According to ωB97M-V/SMD//B3LYP-D4, the hydrolysis of the Ge–H bond in the germanium cluster model Ge(GeH3)3–H in aqueous solution (adduct-free direct route in pure H₂O, 3 explicit waters in addition to the reactants) (remark: this method missed its lab check; the change with temperature is unreliable; ωB97M-V's barriers for Ge and SiGe are far above those from measured etch rates) has an effective activation Gibbs energy at 80 °C (maximum rise above the lowest preceding minimum, reactants included) of 207.1 kJ/mol, a common logarithm of the transition-state theory (TST) rate per bond per second in pure water at 80 °C of -17.8, an effective activation Gibbs energy at 160 °C (maximum rise above the lowest preceding minimum, reactants included) of 221.1 kJ/mol and a common logarithm of the transition-state theory (TST) rate per bond per second in pure water at 160 °C of -13.7.

At the ωB97M-V/SMD//B3LYP-D4 level, Si nitride Si-N scission by HF (Si(OH)2F-NHSiH3 cluster, aqueous phase) (3 additional explicit H₂O, etchant at 1 mol L⁻¹, associative reaction path) (remark: this method missed its lab check; the change with temperature is unreliable; ωB97M-V's Si-N barriers are far below those from measured etch rates) shows an effective activation Gibbs energy at 80 °C (maximum rise above the lowest preceding minimum, reactants included) of 51.5 kJ/mol and a log10 of the Eyring rate constant per bond (s⁻¹) at 80 °C and 1 M etchant of 5.2.

At the ωB97M-V/SMD//B3LYP-D4 level, Al–N bond cleavage in Al(OH)2(H2O)-NHAl(OH)2(H2O) (AlN cluster model) by HF2⁻ and NH4⁺ in aqueous solution (microsolvated by 3 additional H2O, c(preassociated etchant) = 1 mol/L, entering ligand first adds to the metal center) (remark: this method missed its lab check; the change with temperature is unreliable; the metal has fewer neighbors than in many solids, so may react far more easily than its film; the metal may hold too few waters; ωB97M-V's barriers on metals are below measured ones; forms with a further bridge, which can be much lower, were left out) shows an effective activation Gibbs energy at 80 °C (maximum rise above the lowest preceding minimum, reactants included) of 41.5 kJ/mol and a log₁₀(k_TST/s⁻¹) per bond (80 °C, [preassociated etchant] = 1 M) of 6.7.

At the ωB97M-V/SMD//B3LYP-D4 level, the aqueous cleavage of the Si-Ge bond of SiH3-GeH3 (a cluster model of SiGe) by water (3 further explicit waters, in pure water, direct path with no adduct) (remark: this method missed its lab check; the change with temperature is unreliable; ωB97M-V's barriers for Ge and SiGe are far above those from measured etch rates) shows an effective activation Gibbs energy at 80 °C (maximum rise above the lowest preceding minimum, reactants included) of 115.9 kJ/mol, a common logarithm of the transition-state theory (TST) rate per bond per second in pure water at 80 °C of -4.3, an effective activation Gibbs energy at 160 °C (maximum rise above the lowest preceding minimum, reactants included) of 128.0 kJ/mol and a common logarithm of the transition-state theory (TST) rate per bond per second in pure water at 160 °C of -2.5.

At the ωB97M-V/SMD//B3LYP-D4 level, the reaction SiH3-OH + HF + H3O⁺ (Si–O cleavage, aq) (microsolvated by 3 additional H2O, c(preassociated etchant) = 1 mol/L, associative path) (remark: this method missed its lab check; the change with temperature is unreliable) shows an effective activation Gibbs energy at 80 °C (maximum rise above the lowest preceding minimum, reactants included) of 54.3 kJ/mol and a log₁₀(k_TST/s⁻¹) per bond (80 °C, [preassociated etchant] = 1 M) of 4.8.

According to ωB97M-V/SMD//B3LYP-D4, the aqueous cleavage of the Si-N bond of Si(NH2)(OH)2-NH2 (a cluster model of silicon nitride) by H3PO4 (3 further explicit waters, etchant at 1 mol/L, associative path) (remark: this method missed its lab check; the change with temperature is unreliable; ωB97M-V's Si-N barriers are far below those from measured etch rates) has an effective activation Gibbs energy at 80 °C (maximum rise above the lowest preceding minimum, reactants included) of 33.6 kJ/mol, a log10 of the Eyring rate constant per bond (s⁻¹) at 80 °C and 1 M etchant of 7.9, an effective activation Gibbs energy at 160 °C (maximum rise above the lowest preceding minimum, reactants included) of 32.8 kJ/mol and a log10 of the Eyring rate constant per bond (s⁻¹) at 160 °C and 1 M etchant of 9.0.

At the ωB97M-V/SMD//B3LYP-D4 level, the Mo-O hydrolysis step in acidic wet etching of MoO3 (modeled by the MoO2(OH)-OMoO2OH cluster) with aqueous H3O⁺ (1 M etchant, +3 explicit H2O, hydrolytic cleavage) (remark: this method missed its lab check; the change with temperature is unreliable; rough, as its top isn't a saddle; probably too high, as the hydronium must stay beside the bond; the metal has fewer neighbors than in many solids, so may react far more easily than its film; the metal may hold too few waters; ωB97M-V's barriers on metals are below measured ones; forms with a further bridge, which can be much lower, were left out) shows an effective activation Gibbs energy at 80 °C (maximum rise above the lowest preceding minimum, reactants included) of 72.4 kJ/mol, a log10 of the Eyring rate constant per bond (s⁻¹) at 80 °C and 1 M etchant of 2.2, an effective activation Gibbs energy at 160 °C (maximum rise above the lowest preceding minimum, reactants included) of 90.7 kJ/mol and a log10 of the Eyring rate constant per bond (s⁻¹) at 160 °C and 1 M etchant of 2.0.

According to ωB97M-V/SMD//B3LYP-D4, the breaking of the silicon–silicon bond in SiH2(OH)-Si(GeH3)3 (a molecular model of SiGe) by the HF2⁻ ion in water (3 additional explicit H₂O, etchant at 1 mol L⁻¹, associative reaction path) (remark: this method missed its lab check; the change with temperature is unreliable) has an effective activation Gibbs energy at 80 °C (maximum rise above the lowest preceding minimum, reactants included) of 68.0 kJ/mol and a log10 of the Eyring rate constant per bond (s⁻¹) at 80 °C and 1 M etchant of 2.8.

At the ωB97M-V/SMD//B3LYP-D4 level, Ge–Ge bond scission by OH⁻ in water for the germanium model cluster GeH(GeH3)2–GeH3 (1 M etchant, +3 explicit H2O, direct reaction, no adduct formed) (remark: this method missed its lab check; the change with temperature is unreliable; ωB97M-V's barriers for Ge and SiGe are far above those from measured etch rates) shows an effective activation Gibbs energy at 80 °C (maximum rise above the lowest preceding minimum, reactants included) of 125.5 kJ/mol and a log10 of the Eyring rate constant per bond (s⁻¹) at 80 °C and 1 M etchant of -5.7.

At the ωB97M-V/SMD//B3LYP-D4 level, the aqueous cleavage of the Ga-As bond of Ga(OH)2(H2O)-AsH2 (a cluster model of GaAs) by acetic acid (3 further explicit waters, etchant at 1 mol/L, a path on which the metal first binds the new group) (remark: this method missed its lab check; the change with temperature is unreliable; a lower path may exist; the metal has fewer neighbors than in many solids, so may react far more easily than its film; the metal may hold too few waters; ωB97M-V's barriers on metals are below measured ones) shows an effective activation Gibbs energy at 80 °C (maximum rise above the lowest preceding minimum, reactants included) of 101.4 kJ/mol and a log10 of the Eyring rate constant per bond (s⁻¹) at 80 °C and 1 M etchant of -2.1.

At the ωB97M-V/SMD//B3LYP-D4 level, the HF-promoted aqueous hydrolysis of Si(OH)3-F at the Si-F bond (3 additional explicit H₂O, etchant at 1 mol L⁻¹, associative reaction path) (remark: this method missed its lab check; the change with temperature is unreliable) shows an effective activation Gibbs energy at 80 °C (maximum rise above the lowest preceding minimum, reactants included) of 87.2 kJ/mol and a log10 of the Eyring rate constant per bond (s⁻¹) at 80 °C and 1 M etchant of 0.0.

According to ωB97M-V/SMD//B3LYP-D4, the breaking of the Ge-Sn bond in a cluster model of GeSn, GeH3-SnH3, on reaction with F⁻ in the aqueous phase (1 M etchant, +3 explicit H2O, direct reaction, no adduct formed) (remark: this method missed its lab check; the change with temperature is unreliable) has an effective activation Gibbs energy at 80 °C (maximum rise above the lowest preceding minimum, reactants included) of 154.5 kJ/mol and a log10 of the Eyring rate constant per bond (s⁻¹) at 80 °C and 1 M etchant of -10.0.

According to ωB97M-V/SMD//B3LYP-D4, the aqueous cleavage of the B-F bond of [B(OH)3-F]⁻ by water (3 further explicit waters, in pure water, dissociative path) (remark: this method missed its lab check; the change with temperature is unreliable) has an effective activation Gibbs energy at 80 °C (maximum rise above the lowest preceding minimum, reactants included) of 50.3 kJ/mol, a common logarithm of the transition-state theory (TST) rate per bond per second in pure water at 80 °C of 5.4, an effective activation Gibbs energy at 160 °C (maximum rise above the lowest preceding minimum, reactants included) of 63.5 kJ/mol and a common logarithm of the transition-state theory (TST) rate per bond per second in pure water at 160 °C of 5.3.

At the ωB97M-V/SMD//B3LYP-D4 level, the aqueous cleavage of the Ge-O bond of GeF3-OGe(OH)3 (a cluster model of GeO2) by F⁻ (3 further explicit waters, etchant at 1 mol/L, associative path) (remark: this method missed its lab check; the change with temperature is unreliable) shows an effective activation Gibbs energy at 80 °C (maximum rise above the lowest preceding minimum, reactants included) of 37.1 kJ/mol and a log10 of the Eyring rate constant per bond (s⁻¹) at 80 °C and 1 M etchant of 7.4.

According to ωB97M-V/SMD//B3LYP-D4, the aqueous cleavage of the Si-Ge bond of Si(GeH3)(OH)2-GeH3 (a cluster model of SiGe) by water (helped by F⁻) (3 further explicit waters, etchant at 1 mol/L, direct path with no adduct) (remark: this method missed its lab check; the change with temperature is unreliable; ωB97M-V's barriers for Ge and SiGe are far above those from measured etch rates) has an effective activation Gibbs energy at 80 °C (maximum rise above the lowest preceding minimum, reactants included) of 69.3 kJ/mol and a log10 of the Eyring rate constant per bond (s⁻¹) at 80 °C and 1 M etchant of 2.6.

At the ωB97M-V/SMD//B3LYP-D4 level, the aqueous cleavage of the Si-N bond of SiF2-NH in the ring SiF2NH(SiH2NH)2 (a cluster model of silicon nitride) by F⁻ (3 additional explicit H₂O, etchant at 1 mol L⁻¹, associative reaction path) (remark: this method missed its lab check; the change with temperature is unreliable; ωB97M-V's Si-N barriers are far below those from measured etch rates) shows an effective activation Gibbs energy at 80 °C (maximum rise above the lowest preceding minimum, reactants included) of 84.1 kJ/mol and a log10 of the Eyring rate constant per bond (s⁻¹) at 80 °C and 1 M etchant of 0.4.

At the ωB97M-V/SMD//B3LYP-D4 level, the reaction in which H2O2 oxidizes the Si-Si bond of the silicon model cluster Si(OH)3-SiH3 in water (1 further explicit water, etchant at 1 mol/L, multistep oxidation) (remark: this method missed its lab check; the change with temperature is unreliable) shows an effective activation Gibbs energy at 80 °C (maximum rise above the lowest preceding minimum, reactants included) of 118.9 kJ/mol and a log10 of the Eyring rate constant per bond (s⁻¹) at 80 °C and 1 M etchant of -4.7.

At the ωB97M-V/SMD//B3LYP-D4 level, Si-N bond breaking by H3PO4(aq) in SiCN modeled as a Si(NH2)3-N(CH3)SiH3 cluster (3 additional explicit H₂O, etchant at 1 mol L⁻¹, associative reaction path) (remark: this method missed its lab check; the change with temperature is unreliable; probably overstates the barrier, as another protonated group would leave first; ωB97M-V's Si-N barriers are far below those from measured etch rates) shows an effective activation Gibbs energy at 80 °C (maximum rise above the lowest preceding minimum, reactants included) of 51.4 kJ/mol, a log10 of the Eyring rate constant per bond (s⁻¹) at 80 °C and 1 M etchant of 5.3, an effective activation Gibbs energy at 160 °C (maximum rise above the lowest preceding minimum, reactants included) of 53.2 kJ/mol and a log10 of the Eyring rate constant per bond (s⁻¹) at 160 °C and 1 M etchant of 6.5.

According to ωB97M-V/SMD//B3LYP-D4, the aqueous cleavage of the Ge-H bond of GeH3-H by water (3 further explicit waters, in pure water, direct path with no adduct) (remark: this method missed its lab check; the change with temperature is unreliable; ωB97M-V's barriers for Ge and SiGe are far above those from measured etch rates) has an effective activation Gibbs energy at 80 °C (maximum rise above the lowest preceding minimum, reactants included) of 195.6 kJ/mol, a common logarithm of the transition-state theory (TST) rate per bond per second in pure water at 80 °C of -16.1, an effective activation Gibbs energy at 160 °C (maximum rise above the lowest preceding minimum, reactants included) of 207.1 kJ/mol and a common logarithm of the transition-state theory (TST) rate per bond per second in pure water at 160 °C of -12.0.

According to ωB97M-V/SMD//B3LYP-D4, Si–H bond oxidation in Si(OH)F2-H by aqueous H2O2 (multistep oxidation in 1 M etchant with 3 extra explicit solvent waters) (remark: this method missed its lab check; the change with temperature is unreliable) has an effective activation Gibbs energy at 80 °C (maximum rise above the lowest preceding minimum, reactants included) of 105.5 kJ/mol and a log10 of the Eyring rate constant per bond (s⁻¹) at 80 °C and 1 M etchant of -2.7.

At the ωB97M-V/SMD//B3LYP-D4 level, the aqueous cleavage of the Si-O bond of Si(OH)-O at a corner of the cube Si8O12, whose other corners bear H (a cluster model of SiO2) by H3PO4 (3 additional explicit H₂O, etchant at 1 mol L⁻¹, associative reaction path) (remark: this method missed its lab check; the change with temperature is unreliable) shows an effective activation Gibbs energy at 80 °C (maximum rise above the lowest preceding minimum, reactants included) of 93.5 kJ/mol, a log10 of the Eyring rate constant per bond (s⁻¹) at 80 °C and 1 M etchant of -1.0, an effective activation Gibbs energy at 160 °C (maximum rise above the lowest preceding minimum, reactants included) of 111.3 kJ/mol and a log10 of the Eyring rate constant per bond (s⁻¹) at 160 °C and 1 M etchant of -0.5.

According to ωB97M-V/SMD//B3LYP-D4, the aqueous cleavage of the Si-N bond of Si(NH2)3-NHBH2 (a cluster model of SiBN) by H3PO4 (3 further explicit waters, etchant at 1 mol/L, associative path) (remark: this method missed its lab check; the change with temperature is unreliable; probably overstates the barrier, as another protonated group would leave first; ωB97M-V's Si-N barriers are far below those from measured etch rates) has an effective activation Gibbs energy at 80 °C (maximum rise above the lowest preceding minimum, reactants included) of 99.7 kJ/mol, a log10 of the Eyring rate constant per bond (s⁻¹) at 80 °C and 1 M etchant of -1.9, an effective activation Gibbs energy at 160 °C (maximum rise above the lowest preceding minimum, reactants included) of 100.3 kJ/mol and a log10 of the Eyring rate constant per bond (s⁻¹) at 160 °C and 1 M etchant of 0.9.

At the ωB97M-V/SMD//B3LYP-D4 level, Ti silicate Ti-O scission by OH⁻ (Ti(OH)3-OSi(OH)3 cluster, aqueous phase) (1 M etchant, +3 explicit H2O, hydrolytic cleavage) (remark: this method missed its lab check; the change with temperature is unreliable; the vibrations don't confirm a saddle; the metal has fewer neighbors than in many solids, so may react far more easily than its film; the metal may hold too few waters; ωB97M-V's barriers on metals are below measured ones; forms with a further bridge, which can be much lower, were left out) shows an effective activation Gibbs energy at 80 °C (maximum rise above the lowest preceding minimum, reactants included) of 42.4 kJ/mol and a log10 of the Eyring rate constant per bond (s⁻¹) at 80 °C and 1 M etchant of 6.6.

According to ωB97M-V/SMD//B3LYP-D4, Ge-Si bond oxidation by H2O2(aq) (SiGe under native oxide, cluster model Ge(OSiH3)3-SiH3) (multistep oxidation in 1 M etchant with 3 extra explicit solvent waters) (remark: this method missed its lab check; the change with temperature is unreliable; ωB97M-V's barriers for Ge and SiGe are far above those from measured etch rates) has an effective activation Gibbs energy at 80 °C (maximum rise above the lowest preceding minimum, reactants included) of 89.7 kJ/mol and a log10 of the Eyring rate constant per bond (s⁻¹) at 80 °C and 1 M etchant of -0.4.